Simulation summary

| crystal | symmetry | case | functional | remark | result |
|---|---|---|---|---|---|
| reaction Ru(C6H6)(tmm)* → Ru(cyclo[CCHCHCHCHCH])(tmm)* + H* on Ru(0001) precovered with 10.1 H per nm² | - | 1.59 nm² cell, tmm: trimethylenemethane | r2SCAN+rVV10//rev-vdW-DF2 | the same calculation in rev-vdW-DF2 missed its lab check on clean surfaces' barriers; the barrier may be too high, as the path starts above the reactants' lowest state; the search may have missed a lower arrangement of the layer | activation barrier from the adsorbed reactant 0.80 eV; energy of the transition state less that on the clean surface, both relative to the gas 0.33 eV |
| SiO2 on strained Si0.75Ge0.25(001) lattice-matched in plane to Si | - | O atom (bonded to 2 Si at 1.62 Å with an angle of 148°; 2.4 Å from the defect's centre; 5.5 Å into the amorphous SiO2 from the other interface) at an O vacancy (charge 0; 4.5 Å into the amorphous SiO2 from the interface) in a stack | PBEsol ΔSCF on HSE06 geometries | atoms' shifts narrowly missed their lab check; one small model of the interface; the alloy is an ordered stand-in | core-level O 1s binding-energy shift (relative to the mean line inside the amorphous SiO2 without the defect) -0.20 eV; initial-state part of the O 1s shift (relative to the mean line inside the amorphous SiO2 without the defect) -0.01 eV; final-state (screening) part of the O 1s shift (relative to the mean line inside the amorphous SiO2 without the defect) -0.19 eV |
| (100)-oriented Si0.5Ge0.5 with a 2×1 surface whose dimer atoms each carry one H | - | etch step (*GeH)(*Si)2SiH + H(g) → (*GeH)(*Si)SiH2 + *Si• (H• breaking the Si-Si back bond), at a site with one Si that starts bonded to H at 1.49, Si at 2.35, Si at 2.36 and Ge at 2.46 Å, whose 2.36 Å bond breaks, 1.22 nm² cell | RPBE//r2SCAN+rVV10 | not checked against measurements; one random arrangement of the alloy | reaction energy (from the separated reactants to the product) -0.91 eV |
| clean Ir(111) surface | - | band of the C-H stretch of CH3 bonded to N (the lower in wavenumber of 2 such; 3 modes per cell) at the reacting site after the step Ti(NMe2)4 → Ti(NMe2)3* + NMe2*, 1.0 nm² cell | DFT (PBEsol) | the product may have lower forms | mean length of the stretching bonds 1.119 Å |
| gallium nitride | - | iron-magnesium pair (Fe_Ga–Mg_Ga), charge -1, Cs symmetry, local vibrational mode: the 2nd highest of 3, in a phonon gap | r2SCAN meta-GGA | - | share of the mode's kinetic energy (on an N 2.03 Å from the defect's Mg) 0.02; share of the mode's kinetic energy (on a nearby Ga, the 4th highest in share of 4 such) 0.02; angle of the motion from the c axis (for the defect's Mg) 83 degrees |
| ordered Hf0.5Zr0.5O2 | Pc | lanthanum-yttrium pair (La_Zr–Y_Zr), an ordered alloy, in its lowest form at each charge | r2SCAN meta-GGA | the pair may not be bound; its two charges lie on unlike sites or axes; not checked against measurements | transition level above valence band (0/-2) 0.24 eV; pressure coefficient of the transition level's height above the valence band (0/-2) 6 meV/GPa; pressure coefficient of the transition level's depth below the conduction band (0/-2) 7 meV/GPa |
| a P vacancy near the interface of pseudomorphic In0.5Ga0.5P on GaAs(001) | - | 6.3 Å into the In0.5Ga0.5P from interface 1, at a site bonded to 2 Ga + 2 In | r2SCAN meta-GGA | one site in one model; the same calculation in HSE06 missed its lab check | transition level above valence band of GaAs (+1/-1) 0.58 eV |
| amorphous In-Ga-Zn-O (In:Ga:Zn = 3:1:2) | - | In atom (bonded to 6 O; 3.59 Å from the defect) at interstitial H (charge -1; as H on metal; nearest metals In at 1.8 Å, Zn at 2.0 Å, Ga at 2.7 Å, In at 2.8 Å and Zn at 2.9 Å) | HSE06 on r2SCAN geometries | such values missed their lab check, which had only other elements; a learned potential made the glass; usually not the lowest form at this charge; includes a lasting rearrangement of the glass | quadrupole coupling C_Q of ¹¹⁵In 164 MHz |
| alpha-quartz germania | P3121 | fluorine-hafnium pair (F_O–Hf_Ge), charge 0, spin 1/2, about C1 symmetry, nucleus: F with 1 Hf at 1.97 Å, part of the defect, 2.41 Å from the atom with the most spin | HSE06 hybrid DFT | this charge is never the stable one; in a test radical the isotropic part was over 25% off the all-electron value | principal ¹⁹F hyperfine value (smallest in size) 295 MHz; principal ¹⁹F hyperfine value (middle in size) 298 MHz; principal ¹⁹F hyperfine value (largest in size) 785 MHz; core-polarization part of the isotropic ¹⁹F hyperfine coupling -108 MHz |
| amorphous In-Ga-Zn oxide (In:Ga:Zn = 10:1:1) | - | In atom (bonded to 6 O; 2.99 Å from the defect) at interstitial H (charge +1; as a hydroxyl; nearest metals In at 2.8 Å, In at 2.9 Å, In at 2.9 Å, In at 3.0 Å and In at 3.0 Å) | r2SCAN meta-GGA | such values missed their lab check, which had only other elements; a learned potential made the glass; includes a lasting rearrangement of the glass | quadrupole coupling C_Q of ¹¹⁵In -142 MHz; field-gradient asymmetry η 0.31 |
| outward diffusion of F at the Si/Ti-terminated TiSi(210) surface | - | axes b < c < a, 1.0 F atoms/nm², from its most stable site up to 2.15 Å deep to that on the surface | r2SCAN+rVV10 on rescaled rev-vdW-DF2 geometries | not checked against measurements; a host atom moved far off its site | overall barrier (without zero-point energy) 0.39 eV |
| reaction Mo((CH3)3CN)2Cl2* → Mo((CH3)3CN)Cl2* + (CH3)3CN* on Mo(110) precovered with 5.7 CH3 per nm² | - | 1.75 nm² cell | r2SCAN+rVV10//rev-vdW-DF2 | the same calculation in rev-vdW-DF2 missed its lab check on clean surfaces' barriers; a ligand has nearly left the adsorbed molecule; the barrier may be too high, as the path starts above the reactants' lowest state | activation barrier from the adsorbed reactant 0.89 eV |
| h-boron nitride | P63/mmc | nitrogen on the boron site (N_B), net spin 0 μB at charge 0 and 1 μB at charge -1 | HISS | a lower electronic state was found; the same atoms are lower as another defect; one vibration describes it poorly; from an extrapolated curve; such barriers missed their lab check, and real ones can be far lower | Marcus capture barrier (electron capture at charge 0) 0.49 eV |
| β-silicon nitride | P63/m | titanium-vacancy pair (Ti_Si–V_N), on the N site with 3 Si neighbours at a mean 1.73 Å, net spin 0 μB at charge +1 and 1 μB at charge 0 | HSE06 hybrid DFT | such barriers missed their lab check, and real ones can be far lower | classical capture barrier from the configuration-coordinate curves (hole capture at charge 0) 0.40 eV; Marcus capture barrier (hole capture at charge 0) 0.37 eV |
| amorphous ternary oxide containing gallium and zinc in a mole ratio of 1 to 1 | - | O atom (bonded to 1 Ga and 2 Zn; 3.76 Å from the defect) at an O vacancy (charge 0; the missing O was bonded to 1 Ga and 3 Zn; nearest metals Zn at 1.4 Å, Zn at 1.8 Å, Zn at 2.1 Å, Ga at 2.2 Å and Ga at 3.5 Å) | HSE06 on r2SCAN geometries | such values missed their lab check; a learned potential made the glass | quadrupole coupling C_Q of ¹⁷O 5.25 MHz |
| initially bare ZrN(100), after adsorbing 14.3 F per nm² | - | 0.84 nm² cell | r2SCAN+rVV10 | a rebuilt layer, which a real surface needn't reach; the slab may be too thin | number of broken back bonds in the cell 9 |